Calculated properties

Within r2SCAN + one-dimensional multiphonon theory with HSE06 coupling, C on O's site in HfZrO4 (space group Pc) (on the O site with 1 Hf + 2 Zr neighbours at a mean 2.11 Å, net spin 1 μB at charge +1 and 0 μB at charge 0, in a metastable form at charge +1) (remark: one charge is never the lowest (negative U); the host also self-traps holes; depends on where the coupling is taken; such values missed their lab check badly, and real capture can be far faster) is found to have a direct multiphonon capture cross-section at 300 K (hole capture at charge 0) of 6.5e-19 cm².
Al(CH3)3 adsorbed on a (0001) ruthenium surface already carrying 2.5 acetylacetonate groups per square nanometer (1.59 nm² cell, acac: acetylacetonate) was studied in RPBE//rev-vdW-DF2 (remark: the same calculation in rev-vdW-DF2 missed its lab check on clean surfaces; an adsorbed state may be short-lived; the clean surface's cell may differ in width; it binds differently on the clean surface), where its change in adsorption energy from the clean surface (positive if weaker) equals 0.12 eV.
solution-phase (water) cleavage of Si-H in cluster SiH(GeH3)2-H representing SiGe, by H2O aided by H3PO4 (3 further explicit waters, etchant at 1 mol/L, direct path with no adduct) was studied in r2SCAN-D4/SMD//B3LYP-D4 (remark: this method missed its lab check; the change with temperature is unreliable), where its log10 of the Eyring rate per bond in s⁻¹ (80 °C, 1 mol/L of etchant) equals -6.5 and its log10 of the Eyring rate per bond in s⁻¹ (160 °C, 1 mol/L of etchant) equals -4.8.
Within HSE06 hybrid DFT, the tantalum–strontium complex (Ta_Hf–Sr_Hf) in monoclinic HfO2 (space group #14) (in its lowest form at each charge) (remark: not checked against measurements) is found to have a transition level above valence band (-1/-2) of 5.01 eV, a pressure coefficient of the transition level's height above the valence band (-1/-2) of 13 meV/GPa and a pressure coefficient of the transition level's depth below the conduction band (-1/-2) of -13 meV/GPa.